Simulation summary

Calculations on CrS (Cccm) with HSE06 yield a calculated E$_{g}$ (direct) of 2.73 eV. Calculations on ScGeTaN$_{4}$ (P4$_{1}$) with r2SCAN yield a crystallographic density D$_{x}$ of 7.27 g/cc, a decomposition energy (negative if stable) of 111 meV per atom and a cohesive energy of 6.05 eV per atom. Calculations on the barium hexafluoropalladate(11$\bar{2}$0) surface (R$\bar{3}$m) with r2SCAN yield an ionization energy of 8.5 eV. Calculations on Sr$_{6}$Sn$_{2}$NH (Fm$\bar{3}$m) with r2SCAN yield a crystallographic density D$_{x}$ of 4.49 g/cc, a decomposition energy (negative if stable) of -52 meV per atom and a cohesive energy of 3.26 eV per atom. With r2SCAN, we obtain for Y$_{2}$Ge$_{3}$ (Fmmm) an incompressibility of 76 GPa. Calculations on Ga$_{2}$MoO$_{6}$ (P4$_{2}$/mnm) with strained cells' levels (r2SCAN, without spin-orbit coupling) yield an electron deformation potential of 2.8 eV. Calculations on Sr$_{2}$RuC$_{18}$H$_{18}$Br$_{4}$Cl$_{2}$ (P$\bar{1}$) with r2SCAN+rVV10 yield an atomic volume of 12 Å³ per atom. With r2SCAN, we obtain for the Na$_{2}$BiSbS$_{4}$(110) surface (P2$_{1}$/m) a γ$_{surf}$ of 0.3 J/m^2. With r2SCAN+U with independent particles and r2SCAN+U's gap, where absorption reaches 1 per μm, we obtain for titanium(III) oxide (Pbca) an optical absorption edge taken at α = 1 μm⁻¹ of 1.26 eV. Calculations on Li$_{10}$Au$_{3}$Zn$_{4}$GaAl$_{2}$As$_{10}$ (C222) with HSE06 yield a calculated VBM–CBM gap of 1.0 eV. Calculations on Sc$_{7}$B$_{8}$O$_{3}$ (P$\bar{3}$m1) with r2SCAN yield a crystallographic density D$_{x}$ of 4.01 g/cc, a decomposition energy (negative if stable) of -38 meV per atom, a cohesive energy of 6.50 eV per atom and a total density of states (TDOS) at E$_{F}$ of 0.24 per eV per atom. Experimentally, La2Ti2O7 (P21) has a density of 5.78 g/cm³ (monoclinic layered perovskite, theoretical density from unit cell). With PBEsol, we obtain for lanthanum dititanate (P2$_{1}$) a crystallographic density D$_{x}$ of 5.87 g/cc and a decomposition energy (negative if stable) of -26 meV per atom.